Calculated properties

PBE+D3(BJ) run on WMoS3Se (space group P3m1), at 3 GPa finished: change in volume = -4.573 %
r²SCAN run on sodium bismuth disulfide (space group P4/mmm, #123), pressure: 3 GPa finished: change in volume = -4.284 %
GGA-PBEsol run on TlPbClI2 (space group P4/mmm, #123), pressure: 1.5 GPa finished: change in volume = -6.043 %
GGA-PBE run on α-quartz SiO2 (space group P3121), at 10 GPa finished: change in volume = -17.39 %